formula  system  method  remark  result
the gas-phase reaction InMe2(iPr) → InHMe2 + propene  -  r2SCAN-D4//PBE0-D3(BJ)  not checked against measurements  molar enthalpy of reaction, Δ_rH_m, at 298 K 81.4 kJ/mol
gas-phase reaction CHCNH2 → CHCNH + H  -  ωB97M-V//PBE0-D3(BJ)  -  298 K enthalpy of reaction 358.5 kJ/mol
gas-phase reaction WO2Cl2 + SiH4 → WO2HCl + SiH3Cl  -  PBE0-D3(BJ)  not checked against measurements  molar enthalpy of reaction, Δ_rH_m, at 298 K 43.8 kJ/mol; reaction entropy at 298 K and 1 bar 23 J/(mol K)
gas-phase reaction Ni(dmap)2 → Ni(CH3NCH2CH(CH3)O)(dmap) + CH3  dmap: 1-dimethylamino-2-propoxide  r2SCAN+rVV10//PBE0-D3(BJ)  not checked against measurements; a ground state's spin is unsure  298 K enthalpy of reaction 230.5 kJ/mol
gas-phase reaction SiH2(NMe2)2 + H2O → SiH(NMe2)2(OH) + H2  -  ωB97M(2)//PBE0-D3(BJ)  -  molar enthalpy of reaction, Δ_rH_m, at 298 K -102.7 kJ/mol
the gas-phase reaction cyclo[C(CO)CHCHCHCH] → cyclo[CCHCHCHCH] + CO  -  ωB97M-V//PBE0-D3(BJ)  not checked against measurements; spin-contaminated  298 K enthalpy of reaction 323.3 kJ/mol
the gas-phase reaction Al(CH3CH(CH2)CH3)2(dmap) → Al(CH3NCH2CH(CH3)O)(CH3CH(CH2)CH3)2 + CH3  dmap: 1-dimethylamino-2-propoxide  ωB97M-V//PBE0-D3(BJ)  not checked against measurements  298 K enthalpy of reaction 327.7 kJ/mol
the gas-phase reaction CH3OH → HCHO + H2  -  ωB97M(2)//PBE0-D3(BJ)  not checked against measurements  298 K enthalpy of reaction 93.5 kJ/mol
gas-phase reaction Hf(NEt2)4 + H2S → Hf(NEt2)3(SH) + HNEt2  -  ωB97M-V//PBE0-D3(BJ)  not checked against measurements  molar enthalpy of reaction, Δ_rH_m, at 298 K -44.9 kJ/mol; Gibbs energy change on reaction at 298 K and 1 bar -56 kJ/mol; Gibbs energy change on reaction at 500 K and 1 bar -65 kJ/mol; Gibbs energy change on reaction at 700 K and 1 bar -74 kJ/mol
gas-phase reaction SiH2I2 + H2O → SiH2I(OH) + HI  -  CCSD(T)//PBE0-D3(BJ)  -  molar enthalpy of reaction, Δ_rH_m, at 298 K -19.4 kJ/mol
gas-phase reaction BCl2(NHiPr) → BCl2(NH2) + propene  -  ωB97M-V//PBE0-D3(BJ)  not checked against measurements  molar enthalpy of reaction, Δ_rH_m, at 298 K 74.8 kJ/mol; Gibbs energy change on reaction at 298 K and 1 bar 24 kJ/mol; Gibbs energy change on reaction at 500 K and 1 bar -13 kJ/mol; Gibbs energy change on reaction at 700 K and 1 bar -49 kJ/mol
gas-phase reaction RuO4 + SiF(OH)(OSiH3)2 → RuO3(OSiF(OSiH3)2)(OH)  second reactant: a molecular model of a silanol beside a fluoride; surface modeled: silica  PW6B95-D3(BJ)//ωB97X-D3(BJ)  not checked against measurements; a species has a lower, rearranged form  H(products) − H(reactants) at 298 K 96.6 kJ/mol
gas-phase reaction Al(N(CH3)2)2Br → Al(N(CH3)2)Br + N(CH3)2  -  rev-vdW-DF2//PBE0-D3(BJ)  not checked against measurements  298 K enthalpy of reaction 348.4 kJ/mol
gas-phase reaction CH2C(OH)CHCO → CH2C(O)CHCO + H  -  rev-vdW-DF2//PBE0-D3(BJ)  not checked against measurements  298 K enthalpy of reaction 332.5 kJ/mol
the gas-phase reaction SiMe2(OMe)2 + NH3 → SiMe(NH2)(OMe)2 + CH4  -  CCSD(T)//PBE0-D3(BJ)  -  molar enthalpy of reaction, Δ_rH_m, at 298 K -66.8 kJ/mol
homogeneous gas reaction in which NbCl5 and SiH2I2 swap ligands to yield NbCl4I and SiH2ClI  -  PW6B95-D3(BJ)//ωB97X-D3(BJ)  not checked against measurements  H(products) − H(reactants) at 298 K -9.0 kJ/mol